Task: estimate the HISS result for a neutral vacancy on the Zn sublattice (V_Zn) (site 3 of 8) in Zn8S5SeTe2 [No. 156] (48-atom supercell) (remark: doubtful: the moment doesn't fit the electron count, so bands are partly filled on this k-mesh).
Answer: calculated widest gap near the Fermi level 1.464 eV, calculated gap between filled and empty levels 0.000 eV, net spin moment of the cell 1 μB and largest spin moment on one atom 0.114 μB

Task: estimate the r2SCAN meta-GGA result for a neutral B interstitial (B_i) in La2Nb2O5S2 [No. 139] (33-atom cell, μi = μi(pure element)).
Answer: formation energy 1.14 eV

Q: What does SCAN+rVV10 give for a neutral vacancy on the N sublattice (V_N) in Fe7GaN2 [No. 225] (40-atom supercell) (remark: doubtful)?
A: The net spin moment of the cell is 71.77 μB.

Q: What does DFT (PBEsol) give for a neutral Ga antisite on the P site (Ga_P) (next to 4 Al) in In2GaAl4P7 [No. 44] (28-atom supercell) (remark: doubtful: the moment doesn't fit the electron count, so bands are partly filled on this k-mesh)?
A: The net spin moment of the cell is 1.074 μB and the largest spin moment on one atom is 0.167 μB.

Task: estimate the WC result for a film, in (110) orientation, of TiAg2Al (thickness ≈ 8 Å).
Answer: magnetic moment 0.33 μB/atom

Q: What does rMS-RPBEl give for the (11-20) surface of MoAs [P-6m2] (6.6 Å film)?
A: The calculated band gap is 0.00 eV.

Q: What does HSE06+D3 give for an ultrathin sheet of MgTe (magnesium telluride) [No. 166] (1L)?
A: The electron affinity is 2.76 eV.

Q: What does DFT (PBEsol) give for Sr2MgIn2 [P4/mbm]?
A: The density of states within about 0.4 eV of the Fermi level is 0.839 states/eV per atom.

Task: estimate the DFT (PBEsol) result for a Cl atom occupying a Te lattice site (Cl_Te) in Sc3As2Te [No. 194] (site fraction 1/8).
Answer: substitution energy -0.08 eV

Q: What does PBEsol+DMFT give for a neutral Li interstitial (Li_i) in La2NiGeO6 [No. 12] (30-atom supercell) (remark: not the ground state)?
A: The largest lasting moment of a d shell in the paramagnet is 1.877 μB and the largest instantaneous moment of a d shell is 1.918 μB.

Task: estimate the r2SCAN meta-GGA result for the (10-11) surface of HfNiSi [R-3m] (3.5 Å film).
Answer: surface energy 1.96 J/m2

Task: estimate the PET-OMAD-S+D3(BJ) (machine-learned potential) result for Sb6S3Se2Te4 [No. 8].
Answer: bulk modulus 44 GPa

Task: estimate the HSE06 hybrid DFT result for Sn substituting for Sb in Hf4SbAs2P [P-6m2] (1 in 4).
Answer: density of states within about 0.4 eV of the Fermi level 0.242 states/eV per atom

Task: estimate the DFT (PBEsol) result for a (11-20) film of CaLa2P (about 8 Å thick (on the ordered crystal's own axes)).
Answer: density of states within about 0.2 eV of the Fermi level 1.362 states/eV per atom

Q: What does PET-OMAD-S (machine-learned potential) give for a neutral Ge antisite on the Cd site (Ge_Cd) in Cu2CdGeSe4 (copper cadmium germanium selenide) [No. 7] (32-atom cell, μi = μi(pure element))?
A: The formation energy is 1.32 eV.

Task: estimate the r2SCAN meta-GGA result for Sc4TaN5 [No. 71].
Answer: density of states within about 0.4 eV of the Fermi level 0.185 states/eV per atom

Task: estimate the LAK result for 1T-TaS2 [P-3m1].
Answer: density of states within about 0.4 eV of the Fermi level 0.453 states/eV per atom

Q: What does SOGGA give for double perovskite Sr2CoOsO6 (100) [No. 87] (thickness t = 8.2 Å) (remark: doubtful)?
A: The work function is 4.43 eV.

Task: estimate the SevenNet-l3i5 (machine-learned potential) result for a Sr atom occupying a Mn lattice site (Sr_Mn) in cubic perovskite cesium manganese chloride (site fraction 1/8).
Answer: substitution energy -4.00 eV

Task: estimate the HSE06 hybrid DFT result for V5Pt4Pd [No. 123] (remark: doubtful: it includes the strain energy of another functional's geometry).
Answer: formation energy -0.59 eV/atom

Q: What does r2SCAN+SOC give for ScAuZnIn (110) [No. 216] (thickness t = 9.4 Å) (remark: doubtful: it includes the strain energy of another functional's geometry)?
A: The surface energy is 0.95 J/m2.

Task: estimate the SCAN+rVV10 result for a sheet of MgV2Cl6 [C2/m] (2 layers) (remark: not the ground state).
Answer: electron affinity 2.80 eV

Task: estimate the r2SCAN meta-GGA result for the (101) facet of CaCl2 (calcium chloride) [No. 136] (thickness t = 13.9 Å).
Answer: calculated band gap 5.77 eV
Experimentally, bulk CaCl2 (Pnnm) has a band gap of 10.5 eV (single crystal, XPS and quantum yield).

Q: What does r2SCAN+SOC give for the (10-10) surface of Ca3ZnAl3Ge2 [P-62m] (12.1 Å film)?
A: The work function is 2.78 eV.

Task: estimate the SevenNet-0 (machine-learned potential) result for the (10-10) surface of Sc3Ru3BP2 [P-62m] (11.3 Å film).
Answer: surface energy 1.64 J/m2

Q: What does v2-sregTM give for Ti4SnBiN2 (11-20) [No. 187] (thickness t = 8.0 Å)?
A: The work function is 3.85 eV.

Q: What does DFT-LDA give for the (010) surface of Y2ScAu [Imm2] (5.1 Å film) (remark: doubtful: it includes the strain energy of another functional's geometry)?
A: The surface energy is 1.11 J/m2.

Q: What does r2SCAN meta-GGA give for MoCoGe4 (110) [No. 26] (thickness t = 9.5 Å)?
A: The density of states within about 0.2 eV of the Fermi level is 0.473 states/eV per atom.

Q: What does r2SCAN meta-GGA give for Nb4Ru [R-3m]?
A: The formation energy is -0.21 eV/atom.

Q: What does DFT (PBEsol) give for Mg3PtAu2 [No. 123]?
A: The lowest optical phonon at the zone centre (negative if imaginary) is 60.92 cm⁻¹.

Task: estimate the DFT (PBEsol) result for Bi2Te3-type indium(III) telluride.
Answer: density of states within about 0.4 eV of the Fermi level 0.380 states/eV per atom

Task: estimate the r2SCAN meta-GGA result for Pb substituting for In (next to 4 P) in In4P3As [I212121] (12.5% Pb).
Answer: calculated gap between filled and empty levels 0.000 eV